Calculated properties

Task: estimate the r2SCAN+U+rVV10 result for the copper neptunium bromide CuNpBr6 in C2, no. 5.
Answer: absolute difference between majority- and minority-spin VBM energies 0.40 eV and fully spin-polarised energy range at the bottom of the conduction band 1.90 eV

Q: What does r2SCAN+rVV10 with HSE06 band edges give for S vacancy in RbPaS3 in Pm-3m (remark: further charges may be stable)?
A: The (+/0) thermodynamic transition level above the valence band edge is 1.51 eV and the (+/0) thermodynamic transition level below the conduction band edge is 0.61 eV.

Q: What does DFT-r2SCAN give for Ir3Zn4 in P63/m?
A: The Vzz(Ir) is -2.42 ×10²¹ V/m², the quadrupole asymmetry parameter for iridium is 0.29, the magnitude of CQ(Ir) is 47.8 MHz and the highest-frequency Ir NQR line is 24.3 MHz.

Q: What does r2SCAN+rVV10 give for Na2CeSbTe4 in P2/m?
A: The average Bader charge of Na is 0.85 e, the average Bader charge of Ce is 1.69 e, the average Bader charge of Sb is 0.75 e and the average Bader charge of Te is -1.03 e.

Q: What does r2SCAN with spin–orbit coupling give for low-temperature monoclinic BaBiO3 in P21/c (remark: The undoped crystal's own electrons and holes change the coefficient by 10 μV/K or more up to 10¹⁸ per cm³ at 300 K, up to 10²⁰ at 600 K and up to 10²⁰ at 900 K, and the second set's often at heavier doping and lower temperature too. Those values, of which some even have their sign reversed, hang on the gap, and on giving electrons and holes the same relaxation time. r2SCAN usually makes a gap too narrow. HSE06 gives these bands a gap of 0.60 eV)?
A: The zero-doping Seebeck coefficient at 900 K in the second most conductive principal direction is -6 uV/K.

Task: estimate the r2SCAN+rVV10 result for Cs2Hg2PdCl8 in C2/m.
Answer: magnitude of CQ(Hg) 464 MHz and highest-frequency Hg NQR line 235 MHz

Task: estimate the DFT-r2SCAN result for the vanadium iridium nitride V2IrN in R3m, no. 160.
Answer: Vzz(Ir) -14.1 ×10²¹ V/m², quadrupole asymmetry parameter for iridium 0.00, magnitude of CQ(Ir) 278 MHz and highest-frequency Ir NQR line 139 MHz

Q: What does r2SCAN+rVV10 give for AuIrF6 in P-1?
A: The calculated Eg (with SOC) is 0.52 eV.

Q: What does DFT-r2SCAN give for the Ba-Au-In compound Ba12Au5In in Immm, no. 71?
A: The electron count per formula unit in the interstitial region is 0.44.

Task: estimate the DFT-r2SCAN result for AgS2O7 in P-1.
Answer: square root of the a-axis mean-square displacement of O at 298 K 0.159 Å, r.m.s. amplitude of vibration of oxygen parallel to the b axis at 298 K 0.155 Å and rms vibrational amplitude of oxygen in the c direction at 298 K 0.149 Å

Task: estimate the DFT-r2SCAN result for recoil-free γ-ray resonance absorption by iridium-193 in Sc-Ni-Ir compound Sc3Ni8Ir in R3m, no. 160.
Answer: Mössbauer quadrupole splitting of iridium 0.04 mm/s, Vzz(Ir) 0.28 ×10²¹ V/m² and quadrupole asymmetry parameter for iridium 0.00

Q: What does DFT-r2SCAN give for the platinum cobalt germanide Pt2CoGe in Fmmm, no. 69?
A: The quadrupole asymmetry parameter for cobalt is 0.55.